Computed values

BaAg2GaTe4 [I-42m] / r2SCAN+rVV10 / real dielectric function ε1(633 nm) 8.6 / imaginary dielectric function ε2(633 nm) 3.1
Sr2ScZrAs4 [P2/m] / r2SCAN+rVV10 / real dielectric function ε1(633 nm) 4.4 / imaginary dielectric function ε2(633 nm) 10
Hf5Ti5Si6 [Amm2] / r²SCAN / real dielectric function ε1(633 nm) 8.2 / imaginary dielectric function ε2(633 nm) 28
Sr2RhIrAl4 [Amm2] / r²SCAN / real dielectric function ε1(633 nm) -5.7 / imaginary dielectric function ε2(633 nm) 7.1
TiCu4Zn [F-43m] / r²SCAN / real dielectric function ε1(633 nm) -3.6 / imaginary dielectric function ε2(633 nm) 24
HgZnO2 [I-42d] / r²SCAN / real dielectric function ε1(633 nm) 4.3 / imaginary dielectric function ε2(633 nm) 2.8
Fe2Al [I4/mmm] / r²SCAN / real dielectric function ε1(633 nm) -3.0 / imaginary dielectric function ε2(633 nm) 15
Hf6NiGe2 [P-62m] / r²SCAN / real dielectric function ε1(633 nm) -0.55 / imaginary dielectric function ε2(633 nm) 23
Nb4WSi3 [I4/mcm] / r²SCAN / real dielectric function ε1(633 nm) -0.43 / imaginary dielectric function ε2(633 nm) 27
LaScCu2 [P4/mmm] / r²SCAN / real dielectric function ε1(633 nm) -2.3 / imaginary dielectric function ε2(633 nm) 13
SrAu2InAl [I-4m2] / r²SCAN / real dielectric function ε1(633 nm) -10 / imaginary dielectric function ε2(633 nm) 19
Al2C [P-3m1] / r²SCAN / real dielectric function ε1(633 nm) 7.4 / imaginary dielectric function ε2(633 nm) 12